{"formula": "cristobalite-like BPO₄", "case": "wavelength: 532", "experiment": "size of the birefringence = 0.0056 (at 589 nm)", "xc": "crystal optics for second-harmonic generation (r2SCAN's bands, shifted to HSE06's gap)", "birefringence at 532 nm": 0.006}
{"formula": "PN₂H", "sg": "R3", "case": "wavelength: 532", "xc": "crystal optics for second-harmonic generation (r2SCAN+rVV10's bands, shifted to HSE06's gap)", "birefringence at 532 nm": 0.035, "shortest phase-matching SHG output wavelength [nm]": 435}
{"formula": "LiHg(BF₄)F₂", "sg": "P1", "case": "wavelength: 532", "xc": "crystal optics for second-harmonic generation (r2SCAN's bands, shifted to HSE06's gap)", "birefringence at 532 nm": 0.072, "short-wavelength cut-off of the phase-matching (PM) range [nm]": 198}
{"formula": "LiBF₄", "sg": "I4̄", "case": "wavelength: 532", "xc": "crystal optics for second-harmonic generation (r2SCAN's bands, shifted to HSE06's gap)", "birefringence at 532 nm": 0.002}